| compound | space group | case | theory | remark | surface formation energy [J/m²] |
|---|---|---|---|---|---|
| Cu3TeS2 | C2/m | (111) surface plane | r²SCAN | perhaps lowered by a distortion | 0.25 |
| antifluorite Mg2Si | - | (331) surface plane | r²SCAN | - | 0.85 |
| CuLaTeS | P21/c | (011) surface plane | r²SCAN | - | 0.56 |
| Th4SiBi3 | P2/c | (111) surface plane | r²SCAN+rVV10 | - | 1.10 |
| ZnGa2S4 | P-42m | (110) surface | r²SCAN | - | 0.66 |
| Al2RaO4 | P6322 | (11-20) surface plane | r²SCAN | - | 1.55 |
| cubic Rb2GeF6 | Fm-3m | (331) surface | r²SCAN | - | 0.18 |
| InAsO3 | Pnma | (001) surface plane | r²SCAN | - | 0.32 |